- AgGaOS (Pmm2): vdW-DF-cx (remark: doubtful) DOS within ~0.4 eV of E_F 0.113 states/eV per atom
- C5 Hf2 Ta2 V1 (R3m, No. 160), N_C defect (site 4 of 5), 20% N substitution: GGA-PBEsol DOS within ~0.4 eV of E_F 0.304 states/eV per atom
- A15 Nb3Pb (Pm-3n, No. 223), V_Pb[0] defect, supercell of 32 atoms: LDA DOS within ~0.4 eV of E_F 1.250 states/eV per atom
- C1 Si5 (I-4m2, No. 119): r²SCAN DOS within ~0.4 eV of E_F 0.049 states/eV per atom
- C1 Hf1 N1 Ti1 (R3m, No. 160), C_N[0] defect, supercell of 28 atoms: r²SCAN DOS within ~0.4 eV of E_F 0.273 states/eV per atom
- ordered TiSi0.5Ge1.5 (P2/c, No. 13): GGA-PBEsol DOS within ~0.4 eV of E_F 0.368 states/eV per atom
- Ge3 Mo2 Si5 W2 (Pm, No. 6), V_Mo[0] defect (next to 5 Ge and 5 Si), supercell of 24 atoms: GGA-PBEsol DOS within ~0.4 eV of E_F 0.165 states/eV per atom
- ordered TiSi0.875Ge0.125 (C2/m, No. 12): LDA DOS within ~0.4 eV of E_F 0.597 states/eV per atom
- Cu1 Pd1 Si4 (R-3m, No. 166): r²SCAN+rVV10 DOS within ~0.4 eV of E_F 0.280 states/eV per atom
- C2 Nb1 Zr1 (R-3m, No. 166), V_C[0] defect, supercell of 28 atoms: GGA-PBEsol DOS within ~0.4 eV of E_F 0.283 states/eV per atom
- Heusler VFe2Al, neutral vanadium on the Fe site, supercell of 32 atoms: GGA-PBEsol DOS within ~0.4 eV of E_F 0.415 states/eV per atom, spin polarization near E_F -8.39 %, M_tot per cell 2.818 Bohr magnetons, largest on-site spin moment 1.179 Bohr magnetons
- Cu2 Sb2 Sr1 (P4/nmm, No. 129), V_Sb[0] defect (4-fold site), supercell of 30 atoms: r²SCAN DOS within ~0.4 eV of E_F 0.266 states/eV per atom
- Cu3 Se2 (Cmm2, No. 35), I_Se defect (8-fold site), 1 of 12 replaced: r²SCAN DOS within ~0.4 eV of E_F 0.447 states/eV per atom
- C1 N1 Nb1 Ti1 (P4/mmm, No. 123), V_Ti[0] defect, supercell of 32 atoms: GGA-PBE DOS within ~0.4 eV of E_F 0.378 states/eV per atom
- Hf1 Si4 Ta1 Ti2 (Pmmm, No. 47): AM05 DOS within ~0.4 eV of E_F 0.542 states/eV per atom
- HfZrTi2Se8 (P3m1), P substituting for Se (site 5 of 8), 12.5% P: MS2 DOS within ~0.4 eV of E_F 0.243 states/eV per atom
- Ga1 Hf2 (I4/mcm, No. 140): GGA-PBE DOS within ~0.4 eV of E_F 0.923 states/eV per atom
- S1 Te3 Ti1 W1, atomically thin sheet: WC DOS within ~0.4 eV of E_F 0.563 states/eV per atom
- Au1 Pd1 Sn8 (C2, No. 5), Bi_Sn defect (site 1 of 2), 1 of 24 replaced: r²SCAN DOS within ~0.4 eV of E_F 0.371 states/eV per atom
- As1 Ga2 In1 Sb2 (P3m1, No. 156), As_In[0] defect, supercell of 24 atoms: GGA-PBEsol DOS within ~0.4 eV of E_F 0.166 states/eV per atom
- orthorhombic PtSi (Pnma), (010) surface, 3.6 Å film: r²SCAN+SOC (remark: doubtful) DOS within ~0.4 eV of E_F 0.513 states/eV per atom
- B2 IrAl (Pm-3m), Zn substituting for Al, 1 in 16: GGA-PBEsol DOS within ~0.4 eV of E_F 0.185 states/eV per atom
- S3 Sn1 Te1 Ti1 (P3m1, No. 156), P_S defect (site 3 of 3), doped with 16.7% phosphorus, biaxially strained by -0.5% in the ordered crystal's own (0001) plane: rev-vdW-DF2 DOS within ~0.4 eV of E_F 0.336 states/eV per atom
- C4 Nb2 Ta1 Ti1 (P2/m, No. 10), Hf_Ta defect, 1 of 4 replaced: r²SCAN DOS within ~0.4 eV of E_F 0.318 states/eV per atom